Simulation summary

Within r2SCAN, diffusion of the Ru_Ag-V_Ag complex in metallic silver (Fm-3m) (path: the lowest for long-range travel) (remark: a rival form or path lies close; the same calculation in PBEsol missed its lab check) is found to have a volume of migration, defined as +∂Em/∂p of 3.6 Å^3, a rate of change of the diffusion barrier with equibiaxial tensile strain in the (111) plane, lowest value over orientations of -27 meV/%, a strain derivative of the migration barrier for biaxial strain in the (111) plane (tensile positive), maximum over orientations of -23 meV/%, a min. dE_m/dε over orientations (uniaxial stress ∥ [100], tensile ε > 0) of -68 meV/% and a largest (most positive) strain coefficient of the migration energy among orientations, under uniaxial tension along [100] of 29 meV/%. Diffusion of the W_Hf-V_Hf complex in ferroelectric orthorhombic hafnium(IV) oxide (path: the lowest for long-range travel along one line, charge -2) was studied in HSE06 (remark: a rival form or path lies close; not checked against measurements), where its volume of migration, defined as +∂Em/∂p equals -0.7 Å^3, its rate of change of the diffusion barrier with equibiaxial tensile strain in the (001) plane equals 166 meV/% and its change in migration barrier per unit tensile strain, uniaxial stress along [100] equals -9 meV/%. Within PBEsol, Ga hopping between interstitial positions in 3C-carborundum (F-43m) (path: the lowest for long-range travel, charge +3) (remark: a rival form or path lies close; not checked against measurements) is found to have a volume of migration, defined as +∂Em/∂p of 1.7 Å^3, a rate of change of the diffusion barrier with equibiaxial tensile strain in the (001) plane of -31 meV/%, a min. dE_m/dε over orientations (uniaxial stress ∥ [110], tensile ε > 0) of -56 meV/% and a largest (most positive) strain coefficient of the migration energy among orientations, under uniaxial tension along [110] of 22 meV/%. Within HSE06, Ga hopping between interstitial positions in alpha-germanium (path: the lowest for long-range travel, charge +1) (remark: the same calculation in r2SCAN missed its lab check) is found to have a volume of migration, defined as +∂Em/∂p of 4.4 Å^3, a rate of change of the diffusion barrier with equibiaxial tensile strain in the (001) plane of -26 meV/%, a min. dE_m/dε over orientations (uniaxial stress ∥ [110], tensile ε > 0) of -55 meV/% and a largest (most positive) strain coefficient of the migration energy among orientations, under uniaxial tension along [110] of 30 meV/%. Within r2SCAN, diffusion of the F_O-V_O complex in m-zirconium(IV) oxide (path: the lowest for long-range travel within one plane, charge +3) (remark: the pair may not be bound; a rival form or path lies close; not checked against measurements) is found to have a volume of migration, defined as +∂Em/∂p of -3.3 Å^3, a rate of change of the diffusion barrier with equibiaxial tensile strain in the (001) plane of 11 meV/% and a change in migration barrier per unit tensile strain, uniaxial stress along [100] of 17 meV/%. Mn hopping between interstitial positions in ordered Hf0.5Zr0.5O2 (Pc) (an ordered alloy, path: the lowest for long-range travel along one line, charge +3) was studied in HSE06 (remark: a rival form or path lies close; not checked against measurements), where its volume of migration, defined as +∂Em/∂p equals 2.8 Å^3. Diffusion of the O_N-V_N complex in wurtzite gallium mononitride (path: the lowest for long-range travel within one plane, charge +2) was studied in HSE06 (remark: the pair may not be bound; a rival form or path lies close; not checked against measurements), where its volume of migration, defined as +∂Em/∂p equals 6.8 Å^3, its rate of change of the diffusion barrier with equibiaxial tensile strain in the (001) plane equals -96 meV/%, its min. dE_m/dε over orientations (uniaxial stress ∥ [100], tensile ε > 0) equals -35 meV/% and its largest (most positive) strain coefficient of the migration energy among orientations, under uniaxial tension along [100] equals -31 meV/%. Diffusion of the N_O-V_O complex in cubic scandium sesquioxide (Ia-3) (path: the lowest for long-range travel, charge +1) was studied in HSE06 (remark: a rival form or path lies close; not checked against measurements), where its volume of migration, defined as +∂Em/∂p equals 4.2 Å^3, its rate of change of the diffusion barrier with equibiaxial tensile strain in the (001) plane, lowest value over orientations equals -141 meV/%, its strain derivative of the migration barrier for biaxial strain in the (001) plane (tensile positive), maximum over orientations equals 6 meV/%, its min. dE_m/dε over orientations (uniaxial stress ∥ [110], tensile ε > 0) equals -92 meV/% and its largest (most positive) strain coefficient of the migration energy among orientations, under uniaxial tension along [110] equals 22 meV/%.